First-principles data

Q: What does r2SCAN meta-GGA give for interstitial Ne in MgCu5 intermetallic (R32)?
A: The lattice volume expansion due to a single neon interstitial is 28.5 Å^3 and the net cell magnetic moment change ΔM for one added Ne atom is 0.00 μB.

Task: estimate the r2SCAN meta-GGA result for interstitial Ne in TaRu3 intermetallic (P-6m2).
Answer: lattice volume expansion due to a single neon interstitial 18.5 Å^3 and net cell magnetic moment change ΔM for one added Ne atom 0.00 μB